Simulation summary

r²SCAN+SOC gives an Ag2CuAl2(010) slab in Imm2, #44 (film 3.8 angstroms in thickness) (remark: doubtful: it includes the strain energy of another functional's geometry) a surface energy of 1.25 J/m².
r2SCAN gives a LaRhIn(10-10) slab in P-62m, #189 (film 19.6 angstroms in thickness) a surface energy of 1.05 J/m².
PBEsol predicts that the (11-20) surface of ThCd2 in P6/mmm (7.5 Å film) has a surface energy of 1.12 J/m².
PBEsol predicts that an Ag2Al(110) slab in P4/nmm, #129 (film 8.1 angstroms in thickness) has a surface energy of 1.11 J/m².
r2SCAN gives a Co2Pd3Ni2(11-20) slab in R3m, #160 (film 6.5 angstroms in thickness) a surface energy of 1.78 J/m².
PBEsol gives an Ag2GeS2Te(010) slab in Imm2, #44 (film 5.9 angstroms in thickness) a surface energy of 0.28 J/m².
r2SCAN predicts that a Mg2IrZn2(001) slab in C2/c, #15 (film 9.9 angstroms in thickness) has a surface energy of 1.26 J/m².
r2SCAN gives a Ba4SbTe2Br(100) slab in I4/mmm, #139 (film 10.3 angstroms in thickness) a surface energy of 0.30 J/m².
MS-B86bl predicts that a Sc4HfRu(110) slab in P4/mmm, #123 (film 4.5 angstroms in thickness) (remark: doubtful: it includes the strain energy of another functional's geometry) has a surface energy of 1.33 J/m².
PBEsol gives the (110) surface of CaAuZn3 in Cmcm (10.2 Å film) a surface energy of 0.85 J/m².
r²SCAN+SOC predicts that the (001) surface of Pt2Ag3 in I4/mmm (10.3 Å film) (remark: doubtful: it includes the strain energy of another functional's geometry) has a surface energy of 1.14 J/m².
r²SCAN+SOC predicts that a SrZn2GeSi(100) slab in I4mm, #107 (film 6.5 angstroms in thickness) (remark: doubtful: it includes the strain energy of another functional's geometry) has a surface energy of 0.94 J/m².
optB88-vdW gives the (001) surface of TiVGe in I4/mmm (13.8 Å film) (remark: doubtful: it includes the strain energy of another functional's geometry) a surface energy of 1.79 J/m².
SevenNet-0 (machine-learned potential) predicts that an Ag5Cu(10-10) slab in P-3m1, #164 (film 12.3 angstroms in thickness) has a surface energy of 0.74 J/m².
MACE-MPA-0 (machine-learned potential) predicts that the (11-20) surface of Nb4InC2Bi in P-6m2 (4.9 Å film) has a surface energy of 1.72 J/m².
r2SCAN predicts that a Ca3Mg2Ga(100) slab in Cmmm, #65 (film 8.0 angstroms in thickness) has a surface energy of 0.67 J/m².
LDA+U gives a CdCo2F6(10-10) slab in P-31m, #162 (film 9.0 angstroms in thickness) (remark: doubtful: it includes the strain energy of another functional's geometry) a surface energy of 1.15 J/m².
HSE06 predicts that the (10-10) surface of Ru2RhAl3 in P-3m1 (7.3 Å film) (remark: doubtful: it includes the strain energy of another functional's geometry) has a surface energy of 2.93 J/m².
MEAM (force field) predicts that the (001) surface of Pt2Cu in Cmcm (3.9 Å film) has a surface energy of 2.05 J/m².
r2SCAN gives the (110) surface of YCrO4 in I41/amd (7.5 Å film) a surface energy of 0.80 J/m².
r²SCAN+rVV10 predicts that a VP4(001) slab in C2/m, #12 (film 9.8 angstroms in thickness) (remark: doubtful: it includes the strain energy of another functional's geometry) has a surface energy of 1.64 J/m².
HSE06 gives a Sc6Ru5Ge(001) slab in Immm, #71 (film 13.5 angstroms in thickness) (remark: doubtful: it includes the strain energy of another functional's geometry) a surface energy of 2.33 J/m².
PBEsol+U gives a NaFeO6I(11-20) slab in P312, #149 (film 10.0 angstroms in thickness) (remark: doubtful: it includes the strain energy of another functional's geometry) a surface energy of 0.75 J/m².
HISS predicts that the (100) surface of Cs3VO2S2 in Imm2 (16.3 Å film) (remark: doubtful: it includes the strain energy of another functional's geometry) has a surface energy of 0.05 J/m².
r2SCAN gives a SrCaAu2Sn2(11-20) slab in P-3m1, #164 (film 7.2 angstroms in thickness) (remark: doubtful: it includes the strain energy of another functional's geometry) a surface energy of 0.91 J/m².
PBEsol gives a ScAu2Si(001) slab in Cmcm, #63 (film 3.5 angstroms in thickness) a surface energy of 1.80 J/m².
rev-vdW-DF2 predicts that a Pd2Te(001) slab in I4/mmm, #139 (film 4.1 angstroms in thickness) (remark: doubtful: it includes the strain energy of another functional's geometry) has a surface energy of 1.45 J/m².
PBEsol predicts that the (110) surface of GaNbO4 in I41md (7.0 Å film) has a surface energy of 0.90 J/m².
PBEsol gives an Y3Ni(001) slab in Pnma, #62 (film 9.4 angstroms in thickness) a surface energy of 1.25 J/m².
HSEsol predicts that a ScInS2(11-20) slab in P6_3/mmc, #194 (film 7.3 angstroms in thickness) (remark: doubtful: it includes the strain energy of another functional's geometry) has a surface energy of 0.65 J/m².
vdW-DF-C09 predicts that the (10-10) surface of Y3IrAg2 in P-3m1 (17.1 Å film) (remark: doubtful: it includes the strain energy of another functional's geometry) has a surface energy of 1.53 J/m².
LDA predicts that the (11-20) surface of KNaCd2Sb2 in P-3m1 (4.8 Å film) (remark: doubtful: it includes the strain energy of another functional's geometry) has a surface energy of 0.42 J/m².